Formula & Space group & Case & Functional & Remark & Result & measured \\
\hline
In$_{2}$GeHfO$_{7}$ & #8 & - & DFT-LDA & - & V/N 13.7 A^3/atom & - \\
B20 NiSi & - & +2.4% biaxial strain parallel to (001) & DFT (PBEsol) & - & volumetric mass density 6.371 g/cc; average nearest-neighbor distance 2.329 Å; minimum first-shell distance around Ni 2.329 Å; longest Ni–X distance (X = first-shell neighbor) 2.485 Å; out-of-plane strain normal to (001) -3.308 % & unstrained NiSi (orthorhombic, Pnma): density 5.92 g/cm³ (theoretical density) \\
Bi$_{2}$O$_{2}$Te & #139 & - & PET-MAD-S 1.6 (machine-learned potential) & without LO-TO splitting & highest-frequency Γ mode without LO–TO splitting 393 cm-1 & - \\
Hf$_{5}$Nb$_{3}$C$_{8}$ & #123 & 50% unlike-species pairs, P4/mmm ordering & SevenNet-l3i5 (machine-learned potential) & - & relative energy vs. the P4/mmm ordering with 17% heteroatomic pairs -14.66 meV/atom & - \\
Ta2Si & I4/mcm & - & DFT (PBEsol) & - & V/N 15.8 A^3/atom & - \\
cubic AlV$_{2}$O$_{4}$ & - & initial structure: Imma & WC & not the ground state; doubtful: it includes the strain energy of another functional's geometry & ΔE relative to Fd-3m -0.04 meV/atom & - \\
HfAl & #123 & - & DFT (PBE) & - & θ$_{D}$ from elastic constants 326.8 K & - \\
Ti$_{3}$NbN$_{4}$ & #123 & - & revPBE & - & N(E) within ~0.2 eV of E$_{F}$ 0.437 states/eV per atom & - \\
Ba$_{3}$Ti$_{2}$SnO$_{9}$ & #65 & -2% biaxial strain parallel to (001) & DFT (r2SCAN) & - & calculated minimum direct band gap 2.683 eV & - \\
Pt$_{5}$PdGe$_{2}$Si & #38 & at 3 GPa & DFT (PBEsol) & - & length of lattice vector a 3.535 Å; cell length b 11.36 Å; unit-cell edge length c 6.559 Å; volumetric mass density 15.83 g/cc; average nearest-neighbor distance 2.479 Å & - \\
CoPd & #187 & ε_[0001] = +1.5%, uniaxial & DFT (PBEsol) & - & softest optical mode frequency at q = 0 (negative if unstable) 133.2 cm-1 & - \\
PbBi$_{2}$TiO$_{6}$ & #146 & - & DFT (r2SCAN) & doubtful: it includes the strain energy of another functional's geometry & enthalpy of formation -1.86 eV atom⁻¹ & - \\